Computed values

With DFT-r2SCAN, we obtain for the V-Mo compound V3Mo5 (P4/mmm, tetragonal) a theoretical energy gap of 0.00 eV. Calculations on hafnium zirconium oxide (Hf2ZrO) (Cc, monoclinic) with isotropic Eliashberg theory in r2SCAN yield a superconducting transition temperature from isotropic Eliashberg theory of 0.0 K. With DFT-r2SCAN, we obtain for Ca4Ni4Ge3 (Cmcm) a heat of formation of -0.54 eV atom⁻¹. With DFT-r2SCAN, we obtain for titanium niobium boride (Ti3Nb2B6) (Cmmm, orthorhombic) a principal plasma energy ratio ħω_p,mid/ħω_p,max of 0.70, a solar-weighted absorptance of a planar surface of 47 %, a daylight transmittance at a film thickness of 10 nm of 24 %, a −ε′/ε″ (633 nm) of 0.00, a power reflection coefficient at 633 nm of 48 % and an absolute reflectance anisotropy between polarizations at 633 nm of 4 points. With DFT-r2SCAN, we obtain for the (110) surface plane of tantalum germanide (TaGe) (Pnma, orthorhombic) a surface energy of 0.77 J/m^2. Calculations on Ba2AgTeO6 (I4/m, tetragonal) with DFT-HSE06 yield a theoretical energy gap of 1.52 eV. With r2SCAN with the coupling to phonons, we obtain for scandium magnesium oxide (Sc2MgO) (R-3m, rhombohedral) a r2SCAN electronic specific heat coefficient γ, including any spin-orbit correction of 9.11 mJ/(mol K²). Calculations on magnesium zirconium nitride (MgZrN2) (I41/amd, tetragonal) with DFT-r2SCAN yield a r2SCAN-calculated ε_inf of 7.97. With linear response in r2SCAN, we obtain for zirconium molybdenum nitride (ZrMoN) (P4/nmm, tetragonal) an EPC constant λ of 0.47. With DFT-r2SCAN, we obtain for the (001) surface plane of Mn-Co-Sn compound Mn2CoSn3 (Cmmm, orthorhombic) a surface energy of 0.86 J/m^2. Calculations on the La-Pd-In compound LaPd2In (P63/mmc, hexagonal) with DFT-r2SCAN yield a heat of formation of -0.85 eV atom⁻¹. With DFT-r2SCAN, we obtain for the (411) surface plane of Fe5Ge2B (I4/mcm, tetragonal) a vacuum work function of 4.57 eV.